Simulation summary

Within r²SCAN+U, Cs3Pu2Cl9 [R-3c, #167] is found to have an average QTAIM charge of Cs of 0.89 e, an average QTAIM charge of Pu of 2.02 e and an average QTAIM charge of Cl of -0.75 e.

Y2Ni4Ga3Si [P-4m2, #115] was studied in DFT (r2SCAN), where its average QTAIM charge of Y equals 1.75 e, its average QTAIM charge of Ni equals -0.72 e, its average QTAIM charge of Ga equals -0.16 e and its average QTAIM charge of Si equals -0.16 e.

Ta2Nb3W3 [Immm] was studied in DFT (r2SCAN), where its average QTAIM charge of Ta equals 0.22 e, its average QTAIM charge of Nb equals 0.62 e and its average QTAIM charge of W equals -0.77 e.

Li4CoPtO6 [C2, #5] was studied in r²SCAN+U, where its average QTAIM charge of Li equals 0.90 e, its average QTAIM charge of Co equals 1.65 e, its average QTAIM charge of Pt equals 1.56 e and its average QTAIM charge of O equals -1.14 e.

Within r²SCAN+rVV10, Sr2(C2HO4)2(C2O4)·2H2O [P21/c, #14] is found to have an average QTAIM charge of Sr of 1.71 e, an average QTAIM charge of H of 0.65 e, an average QTAIM charge of C of 1.75 e and an average QTAIM charge of O of -1.27 e.

TeSe3O9 [Cc, #9] was studied in DFT (r2SCAN), where its average QTAIM charge of Te equals 3.36 e, its average QTAIM charge of Se equals 2.12 e and its average QTAIM charge of O equals -1.08 e.

Tl2TeI6 [P21/c, #14] was studied in r²SCAN+rVV10, where its average QTAIM charge of Tl equals 0.63 e, its average QTAIM charge of Te equals 0.89 e and its average QTAIM charge of I equals -0.36 e.

Within r²SCAN+rVV10, C16H24Cl4CuN2 [C2] is found to have an average QTAIM charge of N of -1.12 e, an average QTAIM charge of H of 0.16 e, an average QTAIM charge of Cu of 0.96 e, an average QTAIM charge of C of 0.00 e and an average QTAIM charge of Cl of -0.64 e.

Nb2Ru5Ge [Pbam, #55] was studied in DFT (r2SCAN), where its average QTAIM charge of Nb equals 1.36 e, its average QTAIM charge of Ru equals -0.55 e and its average QTAIM charge of Ge equals 0.04 e.

Within DFT (r2SCAN), SrCaB5O9Cl·H2O [P1, #1] is found to have an average QTAIM charge of Sr of 1.70 e, an average QTAIM charge of Ca of 1.67 e, an average QTAIM charge of H of 0.62 e, an average QTAIM charge of B of 2.43 e, an average QTAIM charge of O of -1.60 e and an average QTAIM charge of Cl of -0.80 e.

SrLaPdAg [Amm2] was studied in DFT (r2SCAN), where its average QTAIM charge of Sr equals 1.29 e, its average QTAIM charge of La equals 1.35 e, its average QTAIM charge of Pd equals -1.46 e and its average QTAIM charge of Ag equals -1.18 e.

MnIrAsO6 [P-31c, #163] was studied in r²SCAN+U, where its average QTAIM charge of Mn equals 1.71 e, its average QTAIM charge of Ir equals 2.00 e, its average QTAIM charge of As equals 2.79 e and its average QTAIM charge of O equals -1.08 e.

Within DFT (r2SCAN), ErMo2Al4 [I4/mmm] is found to have an average QTAIM charge of Er of 1.44 e, an average QTAIM charge of Mo of -0.91 e and an average QTAIM charge of Al of 0.10 e.

CaPt3As [I4mm, #107] was studied in DFT (r2SCAN), where its average QTAIM charge of Ca equals 1.46 e, its average QTAIM charge of Pt equals -0.55 e and its average QTAIM charge of As equals 0.20 e.

PbTe5O11 [C2/c, #15] was studied in DFT (r2SCAN), where its average QTAIM charge of Pb equals 1.50 e, its average QTAIM charge of Te equals 2.40 e and its average QTAIM charge of O equals -1.23 e.

Within r²SCAN+rVV10, C24H20N2O12 [P-1, #2] is found to have an average QTAIM charge of C of 0.44 e, an average QTAIM charge of H of 0.34 e, an average QTAIM charge of O of -1.24 e and an average QTAIM charge of N of -1.22 e.

Ti2Ni [Fd-3m, #227] was studied in DFT (r2SCAN), where its average QTAIM charge of Ti equals 0.98 e and its average QTAIM charge of Ni equals -1.93 e.

Ti4CN3 [R-3m, #166] was studied in DFT (r2SCAN), where its average QTAIM charge of Ti equals 1.84 e, its average QTAIM charge of C equals -1.91 e and its average QTAIM charge of N equals -1.81 e.

TiSnTe3 [Pnma, #62] was studied in r²SCAN+rVV10, where its average QTAIM charge of Ti equals 1.52 e, its average QTAIM charge of Sn equals 0.68 e and its average QTAIM charge of Te equals -0.73 e.

BaAg2ZnGa [Imm2] was studied in DFT (r2SCAN), where its average QTAIM charge of Ba equals 1.28 e, its average QTAIM charge of Ag equals -0.46 e, its average QTAIM charge of Zn equals -0.16 e and its average QTAIM charge of Ga equals -0.21 e.

HfRhIrIn [F-43m, #216] was studied in DFT (r2SCAN), where its average QTAIM charge of Hf equals 1.79 e, its average QTAIM charge of Rh equals -0.88 e, its average QTAIM charge of Ir equals -1.52 e and its average QTAIM charge of In equals 0.61 e.

Within DFT (r2SCAN), TbPtAl [Pnma] is found to have an average QTAIM charge of Tb of 1.57 e, an average QTAIM charge of Pt of -3.06 e and an average QTAIM charge of Al of 1.49 e.

Fe6GeB2 [Immm] was studied in DFT (r2SCAN), where its average QTAIM charge of Fe equals 0.31 e, its average QTAIM charge of Ge equals -0.41 e and its average QTAIM charge of B equals -0.72 e.

Within DFT (r2SCAN), YCu3Zn [I4mm] is found to have an average QTAIM charge of Y of 1.74 e, an average QTAIM charge of Cu of -0.44 e and an average QTAIM charge of Zn of -0.41 e.

SrBiO2I [Cmcm, #63] was studied in DFT (r2SCAN), where its average QTAIM charge of Sr equals 1.61 e, its average QTAIM charge of Bi equals 1.79 e, its average QTAIM charge of O equals -1.32 e and its average QTAIM charge of I equals -0.77 e.

Within DFT (r2SCAN), TiRh2Zn [P4/mmm, #123] is found to have an average QTAIM charge of Ti of 1.52 e, an average QTAIM charge of Rh of -0.91 e and an average QTAIM charge of Zn of 0.29 e.

Within DFT (r2SCAN), Sc3Mo2Si3 [P63/mcm, #193] is found to have an average QTAIM charge of Sc of 1.39 e, an average QTAIM charge of Mo of 0.13 e and an average QTAIM charge of Si of -1.41 e.

C14H8Cl4K2O5 [C2/c] was studied in r²SCAN+rVV10, where its average QTAIM charge of K equals 0.88 e, its average QTAIM charge of H equals 0.23 e, its average QTAIM charge of C equals 0.28 e, its average QTAIM charge of O equals -1.30 e and its average QTAIM charge of Cl equals -0.25 e.

Within DFT (r2SCAN), Ca2AgNiN2 [Pmmm, #47] is found to have an average QTAIM charge of Ag of 0.12 e, an average QTAIM charge of Ca of 1.44 e, an average QTAIM charge of Ni of 0.08 e and an average QTAIM charge of N of -1.54 e.

Within DFT (r2SCAN), Lu2GaSbO7 [Imma, #74] is found to have an average QTAIM charge of Lu of 2.25 e, an average QTAIM charge of Ga of 2.02 e, an average QTAIM charge of Sb of 3.09 e and an average QTAIM charge of O of -1.37 e.

Within DFT (r2SCAN), Pd12Pt3In [P4/mmm, #123] is found to have an average QTAIM charge of Pd of -0.02 e, an average QTAIM charge of Pt of -0.23 e and an average QTAIM charge of In of 0.87 e.

Within r²SCAN+rVV10, C15H18NOP [P21, #4] is found to have an average QTAIM charge of C of 0.06 e, an average QTAIM charge of H of 0.00 e, an average QTAIM charge of P of 1.57 e, an average QTAIM charge of O of -1.16 e and an average QTAIM charge of N of -1.28 e.